* PdPtGe in P3m1, no. 156, (11-20)-oriented surface, 6.1 Å thick film: DFT-r2SCAN work function φ 4.8 eV
* Sn2Si5C in Cm, (010) surface, 7.7 Å film: DFT-PBEsol work function φ 4.7 eV
* RhNi3Al4 in P4/mmm, (110) surface, 4.1 Å film: HSEsol work function φ 4.8 eV
* Ta4CN in C2/m, no. 12, (010)-oriented surface, 9.3 Å thick film: r2SCAN+D3(BJ) work function φ 3.7 eV
* Sr2CaMg3, film with its surfaces parallel to the (110) planes, thickness: approx. 9 Å, indexing: ordered cell, substitution: Na for outermost Ca: HISS+SOC work function φ 2.8 eV
* Sn4SbP2 in R-3m, no. 166, (10-11)-oriented surface, 7.0 Å thick film: optB88-vdW work function φ 4.6 eV
* CaFe2SiP, film with its surfaces parallel to the (100) planes, film thickness ~8 Å: vdW-DF-cx work function φ 3.6 eV
* Sr3Pd2As3 in Cmcm, no. 63, (110)-oriented surface, 8.1 Å thick film: r2SCAN+rVV10 work function φ 3.3 eV
* MgZrPdZn in F-43m, no. 216, (110)-oriented surface, 13.7 Å thick film: DFT-r2SCAN work function φ 3.9 eV
* ScNbSi in P4/nmm, no. 129, (100)-oriented surface, 7.7 Å thick film: optB86b-vdW work function φ 3.9 eV
* WCr in Pm-3m, no. 221, (110)-oriented surface, 10.6 Å thick film: DFT (LDA) work function φ 5.0 eV
* La2PdGa in P4/mmm, no. 123, (110)-oriented surface, 12.9 Å thick film: DFT-PBEsol work function φ 2.8 eV
* Ir2RhAl8, (001) film, about 11 Å thick (on the ordered crystal's own axes): HSEsol work function φ 4.8 eV
* LaIrIn2 in Cmcm, no. 63, (001)-oriented surface, 8.1 Å thick film: r2SCAN+SOC work function φ 3.8 eV
* LaAgCu, (110) film, about 8 Å thick (on the ordered crystal's own axes), with Sc for the outermost La: DFT-HSE06 work function φ 3.0 eV
* Zr3S2Se3Te in Cm, sheet, 2 layers: rVV10 work function φ 5.3 eV